DFT results

* VCs2Br4I2 in I4/mmm, no. 139: vdW-DF-C09 spin polarisation near the Fermi level 98.48 %, largest spin moment on one atom 1.150 μB
* Ca6Eu in R-3, no. 148, (0001) in-plane biaxial strain of +1.2%: HSE06 spin polarisation near the Fermi level 15.62 %, largest spin moment on one atom 7.329 μB